Formula, Symmetry, System, Theory, Remark, Mean Fermi velocity [×10⁵ m/s]
AlScGe, "Cmcm, No. 63", "geometry optimized at the r²SCAN level, axis convention a < c < b", r2SCAN, -, 6.61
Ba2N (dibarium nitride), "R-3m, No. 166", geometry optimized at the r²SCAN level, r²SCAN + SOC, "without dispersion, so weakly bound layers or chains may lie too far apart", 3.65
SrAg2Si2, I4/mmm, r2SCAN structure, HSE06, -, 9.95
L12 Pd3Sc, "Pm-3m, No. 221", geometry optimized at the r²SCAN level, r2SCAN, -, 5.84
CoB, Pnma, "r2SCAN structure, axes b < c < a", r2SCAN, "it has a gap, or nearly one, in some functional, so may be no metal", 1.43
Ni3In2S2, R-3m, r2SCAN structure, r2SCAN, -, 4.21
C15 Ni2Y, -, geometry optimized at the r²SCAN level, PBEsol, -, 3.82
MgAuGa, P-62m, r2SCAN structure, PBEsol, -, 9.70
β-Bi2Rh, -, "structure optimized with r2SCAN, axes chosen so that c > b > a", HSE06, "without dispersion, so weakly bound layers or chains may lie too far apart", 6.12
RbTe6, C2/c, "r2SCAN structure, axes b < a < c", HSE06, "without dispersion, so weakly bound layers or chains may lie too far apart", 14.9
Al6Ru, "Cmcm, No. 63", "r2SCAN cell and atomic positions, with c > a > b", HSE06, -, 6.49
heazlewoodite-type trinickel diselenide, -, geometry optimized at the r²SCAN level, LAK, -, 4.03
A15 OsMo3, -, geometry optimized at the r²SCAN level, r2SCAN, -, 4.34
Sc5Sn3, P63/mcm, r2SCAN structure, HSE06, -, 2.55
In2Pd8Se, "P4/mmm, No. 123", geometry optimized at the r²SCAN level, r2SCAN, -, 5.03
PtCaSb, "Pnma, No. 62", "r2SCAN cell and atomic positions, with c > a > b", r2SCAN, -, 5.96
Hf2Si (dihafnium silicide), "I4/mcm, No. 140", geometry optimized at the r²SCAN level, LAK, -, 5.73
Pd3NaSi2, "Imm2, No. 44", "r²SCAN geometry, c < a < b setting", r²SCAN + SOC, -, 5.64
YPtIn, P-62m, r2SCAN structure, PBEsol, -, 4.56
Y5Si3C, P63/mcm, r2SCAN structure, r²SCAN + SOC, -, 2.30
InNb3, "Pm-3n, No. 223", geometry optimized at the r²SCAN level, r²SCAN + SOC, the lattice has imaginary phonons at 295 K in one or more functionals, 2.88
In2IrBa, "Cmcm, No. 63", "geometry optimized at the r²SCAN level, axis convention a < c < b", r²SCAN + SOC, -, 5.01
In2Ca, "P63/mmc, No. 194", geometry optimized at the r²SCAN level, r2SCAN, -, 6.40
Be5Zr, "P6/mmm, No. 191", geometry optimized at the r²SCAN level, PBEsol, -, 4.76
AgYSi, "P-62m, No. 189", geometry optimized at the r²SCAN level, LAK, -, 3.62
NiLuBC, "P4/nmm, No. 129", geometry optimized at the r²SCAN level, PBEsol, -, 5.75
PdSr2, "Pnma, No. 62", "r2SCAN cell and atomic positions, with c > a > b", PBEsol, -, 3.95
Heusler SnNi2Sc, "Fm-3m, No. 225", geometry optimized at the r²SCAN level, HSE06, -, 5.78
Ta2Se8I, I422, r2SCAN structure, HSE06, "without dispersion, so weakly bound layers or chains may lie too far apart; this method found a gap on its coarse mesh, which may be false", 6.42
filled skutterudite Ru4BaSb12, -, geometry optimized at the r²SCAN level, LAK, -, 3.24
SrAlGe, P-6m2, r2SCAN structure, r²SCAN + SOC, the lattice has imaginary phonons at 295 K in one or more functionals, 6.56
Ru2CsAs2, "I4/mmm, No. 139", geometry optimized at the r²SCAN level, r2SCAN, -, 4.01